Au$_{2}$Bi$_{3}$Ca$_{6}$Cu [Immm] / HISS / mixing enthalpy with respect to Fm-3m Ca$_{2}$AuBi and Fm-3m Ca$_{2}$CuBi: -0.757 meV atom⁻¹